Simulation summary

When an isolated sheet of HfTa2TiSe8 (Cm, #8) (thickness 1 layer) is calculated with DFT (LDA), the electron work function is 5.20 eV. We ran DFT (r2SCAN) on the Ta3Mo5(100) surface (I4/mmm, #139) (9.0 Å thick film) and found that its electron work function is 4.57 eV. We ran DFT (LDA) on an isolated sheet of Cu2VS4 (P-42m, #111) (2 layers thick) and found that its electron work function is 5.97 eV. We ran DFT (r2SCAN) on the Pd2Bi(10-10) surface (P-62m, #189) (6.7 Å thick film) (remark: doubtful: the k-mesh, or the interpolation on it, may be too coarse) and found that its electron work function is 4.36 eV. When a (11-20) film of TiV2C2 (about 7 Å thick (on the ordered crystal's own axes), with Cr for the outermost Ti) is calculated with DFT (PBEsol), the electron work function is 4.02 eV. We ran DFT (r2SCAN) on a (100) slab of CaFe2SiP (approximately 8 Å thick) (remark: doubtful) and found that its electron work function is 3.85 eV. We ran DFT (r2SCAN) on the CoIn8(10-10) surface (P-62m, #189) (20.2 Å thick film) and found that its electron work function is 4.20 eV. When a (110) film of Sc3Ru2Co (about 9 Å thick ({110} on the underlying cubic axes), with Rh for the outermost Co) is calculated with DFT (r2SCAN), the electron work function is 4.09 eV. When the Ba2PtGa(11-20) surface (R3m, #160) (6.7 Å thick film) is calculated with HISS, the electron work function is 2.50 eV. When the CaYZn4(100) surface (Immm, #71) (8.8 Å thick film) is calculated with DFT (PBEsol), the electron work function is 3.75 eV. When the RuCo2Ni(11-20) surface (P-6m2, #187) (7.7 Å thick film) is calculated with DFT (r2SCAN), the electron work function is 4.28 eV. We ran r2SCAN+SOC on the Pd4Cu5(010) surface (Immm, #71) (8.0 Å thick film) and found that its electron work function is 4.62 eV.